When a free-standing 1.13 nm thick (110) film of cobalt disilicide in Fm-3m (6 layers of atoms, upper face decorated with ordered fluorine adatoms (5 nm⁻²), J ∥ [1-10], T = 300 K) is calculated with PBEsol on rescaled r2SCAN geometries (remark: not checked against measurements), the ballistic conductance per width (Fermi level shifted by -0.2 eV) is 8.76 G₀/nm, the ballistic conductance per width (Fermi level shifted by -0.1 eV) is 8.24 G₀/nm, the ballistic conductance per width (Fermi level shifted by +0.1 eV) is 8.70 G₀/nm and the ballistic conductance per width (Fermi level shifted by +0.2 eV) is 8.37 G₀/nm.
When a free-standing 0.63 nm thick (110) film of rhodium aluminide in Pm-3m (conduction along [1-10] at 300 K, 3 atomic planes thick) is calculated with RPBE on rescaled r2SCAN geometries (remark: not checked against measurements), the ballistic conductance per width is 5.47 G₀/nm, the ballistic conductance per cross-sectional area is 0.662 ×10¹⁵ S/m², the ratio to the bulk's ballistic conductance per area is 1.58 and the ratio to the bulk's conductivity (at the same constant relaxation time) is 1.15.
When a free-standing 3.11 nm thick (111) film of iridium in Fm-3m (14 layers of atoms, upper face decorated with ordered hydrogen adatoms (7.8 nm⁻²), J ∥ [10-1], T = 300 K) is calculated with PBEsol + non-self-consistent spin-orbit coupling on rescaled r2SCAN geometries (remark: not checked against measurements), the ballistic conductance per width (Fermi level shifted by -0.2 eV) is 54.0 G₀/nm, the ballistic conductance per width (Fermi level shifted by -0.1 eV) is 54.7 G₀/nm, the ballistic conductance per width (Fermi level shifted by +0.1 eV) is 54.6 G₀/nm and the ballistic conductance per width (Fermi level shifted by +0.2 eV) is 53.0 G₀/nm.
We ran r²SCAN on a free-standing 1.21 nm thick (110) film of nickel monoaluminide in Pm-3m (conduction along [1-10] at 300 K, 6 atomic planes thick) (remark: not checked against measurements) and found that its ballistic conductance per width (Fermi level shifted by -0.2 eV) is 15.7 G₀/nm, its ballistic conductance per width (Fermi level shifted by -0.1 eV) is 14.7 G₀/nm, its ballistic conductance per width (Fermi level shifted by +0.1 eV) is 13.8 G₀/nm and its ballistic conductance per width (Fermi level shifted by +0.2 eV) is 14.0 G₀/nm.